Simulation summary

KTiPCl (#160)
functional: DFT-PBEsol
calculated density: 2.917 g/cc
⟨dNN⟩: 2.668 Å
a: 3.704 Å
lattice constant c: 22.05 Å
mean bond length between the Cl site and its 3 nearest neighbours: 2.748 Å